DFT results

crystal; space group; system; method; remark; surface energy [J/m^2]
Al1 Fe2; I41/amd, no. 141; (0 0 1)-oriented surface, 22.3 Å slab; MEAM (force field); -; 1.82
Al1 Ir1 Mg1 Ti1; F-43m, no. 216; (1 1 0)-oriented surface, 17.5 Å slab; DFT (PBEsol); -; 1.93
Au3 Ni1; P4/mmm, no. 123; (1 1 0)-oriented surface, 8.2 Å slab; EAM (force field); -; 1.15
Mg2 Nb1 Pd3; P4/mmm, no. 123; (1 1 0)-oriented surface, 10.3 Å slab; DFT (LDA); doubtful: it includes the strain energy of another functional's geometry; 1.73
Cd2 Te3 Zn1; C2, no. 5; (1 0 0)-oriented surface, 20.2 Å slab; hybrid DFT (HSE06); -; 0.25
Mg1 Sn1 Sr2; Fm-3m, no. 225; (1 1 0)-oriented surface, 8.5 Å slab; DFT (r2SCAN); -; 0.57
YScTe; P4/nmm; (100) surface, 8.4 Å film; r2SCAN+SOC; doubtful: it includes the strain energy of another functional's geometry; 0.91
Pb2STe; R3m; (11-20) surface, 6.4 Å film; r2SCAN+rVV10+SOC; doubtful: it includes the strain energy of another functional's geometry; 0.40
Ag1 Pt3; R-3m, no. 166; (11-20)-oriented surface, 6.9 Å slab; DFT (PBEsol); -; 2.06
Pt1 Rh2; I4/mmm, no. 139; (1 0 0)-oriented surface, 9.5 Å slab; DFT (PBEsol); -; 2.69
Fr4HfTe4; I-42m; (110) surface, 16.4 Å film; PET-MAD-S 1.6+D3(BJ) (machine-learned potential); -; 0.25
Al1 As3 Ga1 In1; P3m1, no. 156; (11-20)-oriented surface, 8.2 Å slab; SCAN; doubtful: it includes the strain energy of another functional's geometry; 0.65